Simulation summary

According to r2SCAN, Sr2Ir4InGa3 (space group P-4m2) has an electrons per atom (filled shells, Ga 4s) of 1.3, a band centre from the Fermi level (filled shells, Ga 4s) of -6.81 eV, an electrons per atom (filled shells, Ga 4p) of 2.2 and a band centre from the Fermi level (filled shells, Ga 4p) of -3.12 eV. According to r2SCAN+rVV10, Cs₂Ag₂UTe₄ (space group #12) has an electrons per atom (filled shells, Cs 5p) of 6.0, a band centre from the valence band top (filled shells, Cs 5p) of -9.08 eV, an electrons per atom (filled shells, Ag 4d) of 9.9, a band centre from the valence band top (filled shells, Ag 4d) of -4.22 eV, an electrons per atom (filled shells, U 6d) of 2.4 and an electrons per atom (filled shells, U 5f) of 3.0. At the r2SCAN level, TlAgSO4 (space group P63) shows an electrons per atom (filled shells, S 3p) of 1.2, a band centre from the valence band top (filled shells, S 3p) of -6.72 eV, an electrons per atom (filled shells, O 2p) of 4.9 and a band centre from the valence band top (filled shells, O 2p) of -3.48 eV. According to r2SCAN, Fe₅GaAl₂ (space group #139) has an electrons per atom (filled shells, Fe 3d) of 6.8, a band centre from the Fermi level (filled shells, Fe 3d) of -2.67 eV, an electrons per atom (filled shells, Ga 4s) of 1.2, a band centre from the Fermi level (filled shells, Ga 4s) of -7.66 eV, an electrons per atom (filled shells, Ga 4p) of 2.6 and a band centre from the Fermi level (filled shells, Ga 4p) of -4.10 eV. At the r2SCAN level, NiPtCu (space group #129) shows an electrons per atom (filled shells, Ni 3d) of 8.8, a band centre from the Fermi level (filled shells, Ni 3d) of -2.07 eV, an electrons per atom (filled shells, Pt 5d) of 9.1, a band centre from the Fermi level (filled shells, Pt 5d) of -3.44 eV, an electrons per atom (filled shells, Cu 3d) of 9.8 and a band centre from the Fermi level (filled shells, Cu 3d) of -2.65 eV. At the r2SCAN level, SrZnGa₂Si (space group #44) shows an electrons per atom (filled shells, Si 3p) of 3.4 and a band centre from the Fermi level (filled shells, Si 3p) of -3.34 eV. According to r2SCAN, Y12Ni6Pt (space group Im-3) has an electrons per atom (filled shells, Y 4d) of 2.1, a band centre from the Fermi level (filled shells, Y 4d) of -1.58 eV, an electrons per atom (filled shells, Ni 3d) of 8.9, a band centre from the Fermi level (filled shells, Ni 3d) of -2.01 eV, an electrons per atom (filled shells, Pt 5d) of 9.1 and a band centre from the Fermi level (filled shells, Pt 5d) of -2.82 eV. At the r2SCAN+rVV10 level, C₁₂H₁₄Cu₃N₁₆O₆ (space group #2) shows an electrons per atom (filled shells, N 2p) of 3.3, a band centre from the valence band top (filled shells, N 2p) of -5.29 eV, an electrons per atom (filled shells, H 1s) of 0.6 and a band centre from the valence band top (filled shells, H 1s) of -6.13 eV. At the r2SCAN+rVV10 level, C₁₄H₁₂Co₃N₂O₁₂ (space group #2) shows an electrons per atom (filled shells, C 2p) of 2.3, a band centre from the valence band top (filled shells, C 2p) of -6.33 eV, an electrons per atom (filled shells, O 2p) of 4.8 and a band centre from the valence band top (filled shells, O 2p) of -5.04 eV. At the r2SCAN level, Zr₂VAl (space group #123) shows an electrons per atom (filled shells, Zr 4d) of 3.2, a band centre from the Fermi level (filled shells, Zr 4d) of -1.83 eV, an electrons per atom (filled shells, V 3d) of 3.8, a band centre from the Fermi level (filled shells, V 3d) of -1.55 eV, an electrons per atom (filled shells, Al 3p) of 2.4 and a band centre from the Fermi level (filled shells, Al 3p) of -2.46 eV. According to r2SCAN, ordered PdGa₀.₂₅Al₀.₇₅ (space group #166) has an electrons per atom (filled shells, Pd 4d) of 9.4, a band centre from the Fermi level (filled shells, Pd 4d) of -4.06 eV, an electrons per atom (filled shells, Ga 4s) of 1.0, a band centre from the Fermi level (filled shells, Ga 4s) of -7.94 eV, an electrons per atom (filled shells, Ga 4p) of 2.2 and a band centre from the Fermi level (filled shells, Ga 4p) of -4.31 eV. At the r2SCAN+rVV10 level, Au₃HfTe₄ (space group #215) shows an electrons per atom (filled shells, Te 5p) of 4.3 and a band centre from the Fermi level (filled shells, Te 5p) of -2.87 eV. At the r2SCAN+rVV10 level, Cs3AuSe (space group P21/m) shows an electrons per atom (filled shells, Cs 5p) of 6.0, a band centre from the valence band top (filled shells, Cs 5p) of -9.77 eV, an electrons per atom (filled shells, Au 5d) of 9.9, a band centre from the valence band top (filled shells, Au 5d) of -3.39 eV, an electrons per atom (filled shells, Se 4p) of 5.4 and a band centre from the valence band top (filled shells, Se 4p) of -1.62 eV. According to r2SCAN, Hf₆Co₅Ru (space group #71) has an electrons per atom (filled shells, Hf 5d) of 3.1, a band centre from the Fermi level (filled shells, Hf 5d) of -2.64 eV, an electrons per atom (filled shells, Co 3d) of 7.8, a band centre from the Fermi level (filled shells, Co 3d) of -2.45 eV, an electrons per atom (filled shells, Ru 4d) of 7.4 and a band centre from the Fermi level (filled shells, Ru 4d) of -2.85 eV. According to r2SCAN, La₄RhAl₁₂ (space group #229) has an electrons per atom (filled shells, Al 3p) of 2.0 and a band centre from the Fermi level (filled shells, Al 3p) of -2.76 eV. At the r2SCAN level, SnP₇ (space group #14) shows an electrons per atom (filled shells, Sn 5s) of 1.8, a band centre from the valence band top (filled shells, Sn 5s) of -6.12 eV, an electrons per atom (filled shells, Sn 5p) of 1.9, a band centre from the valence band top (filled shells, Sn 5p) of -3.40 eV, an electrons per atom (filled shells, P 3p) of 3.3 and a band centre from the valence band top (filled shells, P 3p) of -4.59 eV. At the r2SCAN level, Mg₂Co₃P (space group #194) shows an electrons per atom (filled shells, Co 3d) of 7.9, a band centre from the Fermi level (filled shells, Co 3d) of -2.56 eV, an electrons per atom (filled shells, P 3p) of 4.2 and a band centre from the Fermi level (filled shells, P 3p) of -5.03 eV. According to r2SCAN, Ca₂Rh₃Al₉ (space group #15) has an electrons per atom (filled shells, Rh 4d) of 8.5, a band centre from the Fermi level (filled shells, Rh 4d) of -2.95 eV, an electrons per atom (filled shells, Al 3p) of 2.2 and a band centre from the Fermi level (filled shells, Al 3p) of -3.23 eV. According to r2SCAN, Y₆Ni₂Al (space group #71) has an electrons per atom (filled shells, Y 4d) of 2.1, a band centre from the Fermi level (filled shells, Y 4d) of -1.50 eV, an electrons per atom (filled shells, Ni 3d) of 8.9, a band centre from the Fermi level (filled shells, Ni 3d) of -2.07 eV, an electrons per atom (filled shells, Al 3p) of 2.5 and a band centre from the Fermi level (filled shells, Al 3p) of -1.68 eV. At the r2SCAN+U level, Fe₃(AsO₄)₂(O₂)₄ (space group #1) shows an electrons per atom (filled shells, Fe 3d) of 5.7, a band centre from the valence band top (filled shells, Fe 3d) of -5.16 eV, an electrons per atom (filled shells, As 4s) of 0.5, a band centre from the valence band top (filled shells, As 4s) of -8.96 eV, an electrons per atom (filled shells, As 4p) of 1.1 and a band centre from the valence band top (filled shells, As 4p) of -4.97 eV. At the r2SCAN+rVV10 level, C8H4K2O4 (space group P21/c) shows an electrons per atom (filled shells, O 2p) of 4.8 and a band centre from the valence band top (filled shells, O 2p) of -2.26 eV. According to r2SCAN, Zr2MnIr4Si3 (space group P-4m2) has an electrons per atom (filled shells, Zr 4d) of 2.9, a band centre from the Fermi level (filled shells, Zr 4d) of -2.45 eV, an electrons per atom (filled shells, Mn 3d) of 5.7, a band centre from the Fermi level (filled shells, Mn 3d) of -2.67 eV, an electrons per atom (filled shells, Ir 5d) of 8.1 and a band centre from the Fermi level (filled shells, Ir 5d) of -3.65 eV. According to r2SCAN, KHg2-type SrAl₂ has an electrons per atom (filled shells, Al 3p) of 2.6 and a band centre from the Fermi level (filled shells, Al 3p) of -2.53 eV. According to r2SCAN+rVV10, Li₃TeI (space group #11) has an electrons per atom (filled shells, Te 5s) of 1.8, a band centre from the valence band top (filled shells, Te 5s) of -9.65 eV, an electrons per atom (filled shells, Te 5p) of 5.4, a band centre from the valence band top (filled shells, Te 5p) of -1.13 eV, an electrons per atom (filled shells, I 5p) of 5.6 and a band centre from the valence band top (filled shells, I 5p) of -2.62 eV.